amorphous SiO2 film surface with an areal OH density of 4.1/nm², Mo(CO)6 adsorbed on a full inhibitor layer of CF3COOH (bound by CF3COOH + OH* → C2O2F3* + H2O; 3.4 per nm²), in-plane cell area 1.45 nm² | transition-state theory on rev-vdW-DF2//r2SCAN+rVV10 (remark: not checked against measurements; one patch of a glass that a learned potential made; the slab has a lower form; with estimated vibrations) | log10 of the rate constant for non-dissociative desorption in s⁻¹ at 150 °C: 12.5
clean W(110) surface, bis(cyclopentadienyl)dimethylhafnium adsorbed on a full inhibitor layer of 3-hexyne (bound by hexyne → C6H9* + ½ H2; 3.4 per nm²), in-plane cell area 1.48 nm² | transition-state theory on rev-vdW-DF2//r2SCAN+rVV10 (remark: not checked against measurements; with estimated vibrations) | log10 of the rate constant for non-dissociative desorption in s⁻¹ at 150 °C: 12.9
Si(100)-(2×1), with one H on each dimer atom, SiH4 adsorbed, 1.18 nm² cell | transition-state theory on ωB97M-V//r2SCAN+rVV10 (remark: not checked against measurements) | log10 of the rate constant for non-dissociative desorption in s⁻¹ at 150 °C: 12.0 | log10 of the rate constant for non-dissociative desorption in s⁻¹ at 250 °C: 12.4 | log10 of the rate constant for non-dissociative desorption in s⁻¹ at 350 °C: 12.6 | log10 of the rate constant for non-dissociative desorption in s⁻¹ at 450 °C: 12.7
bare Pt(111), tricarbonyl(trimethylenemethane)ruthenium adsorbed on a full inhibitor layer of aniline (bound by aniline → aniline*; 1.8 per nm²), 1.67 nm² cell | transition-state theory on rev-vdW-DF2//r2SCAN+rVV10 (remark: not checked against measurements; it binds more strongly between the inhibitors; rates may be too high at low temperature; with estimated vibrations) | log10 of the rate constant for non-dissociative desorption in s⁻¹ at 150 °C: 12.1
amorphous Si3N4 with 4.3 NH2 and 4.3 NH per nm², tetrakis(dimethylamido)titanium adsorbed on a full inhibitor layer of acetic acid (bound by AcOH + NH2* → C2H3O2* + NH3; 4.3 per nm²), less one molecule per cell,, 1.16 nm² cell | transition-state theory on rev-vdW-DF2//r2SCAN+rVV10 (remark: not checked against measurements; one patch of a glass that a learned potential made; the slab has a lower form; with estimated vibrations) | log10 of the rate constant for non-dissociative desorption in s⁻¹ at 150 °C: 11.8
bare Cu(111), Co(CO)3(NO) adsorbed, 0.88 nm² cell | transition-state theory on rev-vdW-DF2//r2SCAN+rVV10 (remark: this method missed its lab check on desorption) | log10 of the rate constant for non-dissociative desorption in s⁻¹ at 150 °C: 12.9
bare TiN(100) surface, tetrakis(dimethylamido)hafnium adsorbed on a full inhibitor layer of 3-hexyne (bound by hexyne → C6H9* + ½ H2; 2.8 per nm²), in-plane cell area 1.78 nm² | transition-state theory on optB88-vdW//r2SCAN+rVV10 (remark: not checked against measurements; its electronic state is in doubt; with estimated vibrations) | log10 of the rate constant for non-dissociative desorption in s⁻¹ at 150 °C: 9.4 | log10 of the rate constant for non-dissociative desorption in s⁻¹ at 250 °C: 11.3 | log10 of the rate constant for non-dissociative desorption in s⁻¹ at 350 °C: 12.5
clean Ru(0001) surface, (1-ethyl-1,4-cyclohexadiene)(ethylbenzene)ruthenium adsorbed on a full inhibitor layer of butanethiol (bound by BuSH → C4H9S* + ½ H2; 5.7 per nm²), less one molecule per cell,, in-plane cell area 1.57 nm² | transition-state theory on rev-vdW-DF2//r2SCAN+rVV10 (remark: not checked against measurements; with estimated vibrations) | log10 of the rate constant for non-dissociative desorption in s⁻¹ at 150 °C: 11.9
clean Mo(110) surface, bis(tert-butylimido)bis(dimethylamido)molybdenum adsorbed on a full inhibitor layer of butylphosphonic acid (bound by BuPO3H2 → PC4H10O3* + ½ H2; 5.9 per nm²), less one molecule per cell,, in-plane cell area 1.54 nm² | transition-state theory on optB88-vdW//r2SCAN+rVV10 (remark: not checked against measurements; the reference layer relaxed to a lower form; with estimated vibrations) | log10 of the rate constant for non-dissociative desorption in s⁻¹ at 150 °C: 10.1 | log10 of the rate constant for non-dissociative desorption in s⁻¹ at 250 °C: 12.0
clean Co(0001) surface, tetrakis(dimethylamido)hafnium adsorbed on a full inhibitor layer of ethanol (bound by EtOH → C2H5O* + ½ H2; 5.4 per nm²), in-plane cell area 1.47 nm² | transition-state theory on r2SCAN+rVV10 (remark: not checked against measurements; with estimated vibrations) | log10 of the rate constant for non-dissociative desorption in s⁻¹ at 150 °C: 12.4
amorphous Ta2O5 film surface with an areal OH density of 4.7/nm², bis(ethylcyclopentadienyl)ruthenium adsorbed on a full inhibitor layer of ethanol (bound by EtOH + OH* → C2H5O* + H2O; 4.7 per nm²), in-plane cell area 1.27 nm² | transition-state theory on optB88-vdW//r2SCAN+rVV10 (remark: not checked against measurements; one patch of a glass that a learned potential made; the slab has a lower form; with estimated vibrations) | log10 of the rate constant for non-dissociative desorption in s⁻¹ at 150 °C: 9.4 | log10 of the rate constant for non-dissociative desorption in s⁻¹ at 250 °C: 11.1 | log10 of the rate constant for non-dissociative desorption in s⁻¹ at 350 °C: 12.3
amorphous Si2N2O (1.7 NH2/nm², 3.4 OH/nm², 3.4 NH/nm²), MoCl5 adsorbed on a full inhibitor layer of (dimethylamino)trimethylsilane (bound by SiMe3(NMe2) + H* → SiC3H9* + C2H7N; 2.5 per nm²), in-plane cell area 1.18 nm² | transition-state theory on rev-vdW-DF2//r2SCAN+rVV10 (remark: not checked against measurements; one patch of a glass that a learned potential made; the slab has a lower form; with estimated vibrations) | log10 of the rate constant for non-dissociative desorption in s⁻¹ at 250 °C: 12.8
amorphous Al2O3 with 7.2 OH per nm², dicarbonyl(methylcyclopentadienyl)(nitrosyl)molybdenum adsorbed on a full inhibitor layer of acetic acid (bound by AcOH + OH* → C2H3O2* + H2O; 5.4 per nm²), 1.11 nm² cell | transition-state theory on rev-vdW-DF2//r2SCAN+rVV10 (remark: not checked against measurements; one patch of a glass that a learned potential made; the reference layer relaxed to a lower form; the slab has a lower form; with estimated vibrations) | log10 of the rate constant for non-dissociative desorption in s⁻¹ at 150 °C: 12.9
(0001) face of 4H-SiC with a single OH on every outermost silicon, butanethiol adsorbed, in-plane cell area 0.98 nm² | transition-state theory on ωB97M-V//r2SCAN+rVV10 (remark: not checked against measurements; on the hexagonally stacked one of this polytype's two terraces) | log10 of the rate constant for non-dissociative desorption in s⁻¹ at 150 °C: 11.7 | log10 of the rate constant for non-dissociative desorption in s⁻¹ at 250 °C: 12.8
amorphous HfO2 film surface with an areal OH density of 6.7/nm², (cyclopentadienyl)tris(dimethylamido)hafnium adsorbed on a full inhibitor layer of isopropanol (bound by iPrOH + OH* → C3H7O* + H2O; 5.0 per nm²), in-plane cell area 1.19 nm² | transition-state theory on rev-vdW-DF2//r2SCAN+rVV10 (remark: not checked against measurements; one patch of a glass that a learned potential made; with estimated vibrations) | log10 of the rate constant for non-dissociative desorption in s⁻¹ at 150 °C: 12.2